First-principles data

Sc₆Al₂CN [Fm3̄m] by DFT-LDA -> DOS within ~0.4 eV of EF 0.370 states/eV per atom
Ni₉ZnGa₂ [P4/mmm], V_Ni⁰ (site 3 of 4), 48-atom cell by GGA-PBEsol -> DOS within ~0.4 eV of EF 1.126 states/eV per atom, spin polarization P close to the Fermi level -27.81 %, M_tot per cell 9.97 μB, max. atomic spin moment ms 0.411 μB
La₃In₃Ga [P1̄], In_Ga⁰, 28-atom cell by mBEEF -> DOS within ~0.4 eV of EF 0.810 states/eV per atom
Sc₃Ni₇B₂ [C2/m] by HSE -> DOS within ~0.4 eV of EF 0.398 states/eV per atom
WTiMo₂Se₇S [P1], close pair by r²SCAN -> DOS within ~0.4 eV of EF 0.327 states/eV per atom
HfSe₄ [P4/mcc] by HSE -> DOS within ~0.4 eV of EF 0.080 states/eV per atom
HfMoN₂ [P6̄m2] by SCAN -> DOS within ~0.4 eV of EF 0.403 states/eV per atom
Sc4SSe5 [C2/m], neutral Sc vacancy (next to 1 S and 5 Se), 30-atom cell by DFT-LDA -> DOS within ~0.4 eV of EF 0.156 states/eV per atom